We ran DFT-r2SCAN on C12H10CuN12 (space group P-1) (remark: doubtful: it includes the strain energy of another functional's geometry) and found that its E_f is 0.04 eV per atom.

When Rb₂O (space group R3̄m) is calculated with DFT-HSE06, the E_f is -0.83 eV per atom. Measurements on Rb2O (antifluorite, Fm-3m) find a formation enthalpy of -330 kJ/mol (298 K).

We ran SOGGA on GeSn4S7Se3 (space group P3m1) (remark: doubtful: it includes the strain energy of another functional's geometry) and found that its E_f is -0.37 eV per atom.

When PtCu₅ (space group P2/m) is calculated with optB86b-vdW (remark: doubtful: it includes the strain energy of another functional's geometry), the E_f is -0.06 eV per atom.

We ran DFT-PBEsol on Si3CoPt4 (space group C2/m) and found that its E_f is -0.47 eV per atom.

We ran DFT-PBEsol on Zr₄P (space group Pm3̄m) and found that its E_f is -0.32 eV per atom.

We ran DFT-r2SCAN on NpH₃ (space group P3̄m1) and found that its E_f is -0.52 eV per atom.

When Nb4VB6 (space group Cmmm) is calculated with DFT-r2SCAN, the E_f is -0.80 eV per atom.

When C₁₂H₁₀I₂CdN₂O₄ (space group P1̄) is calculated with r2SCAN+D3(BJ), the E_f is -0.41 eV per atom.

When Co₃Si (space group Cmcm) is calculated with PET-OMat-S (machine-learned potential), the E_f is -0.33 eV per atom.

We ran AM05 on GeSiO4 (space group Cc) (remark: doubtful: it includes the strain energy of another functional's geometry) and found that its E_f is -2.19 eV per atom.

When TaWMoN₃ (space group R3) is calculated with MACE-MPA-0 (machine-learned potential), the E_f is -0.53 eV per atom.

We ran r2SCAN+D3(BJ) on Ga4Se3S (space group P3m1) and found that its E_f is -0.71 eV per atom.

When VW₃S₄Se₄ (space group Imm2) is calculated with PET-OMat-S (machine-learned potential) (remark: doubtful: it includes the strain energy of another functional's geometry), the E_f is -0.71 eV per atom.

When Fe₆PtPdAg₂ (space group P4mm) is calculated with MACE-MPA-0 (machine-learned potential), the E_f is 0.13 eV per atom.

We ran RPA@PBEsol on Ni₂AgAl₃ (space group P3m1) (remark: doubtful: it includes the strain energy of another functional's geometry) and found that its E_f is -0.16 eV per atom.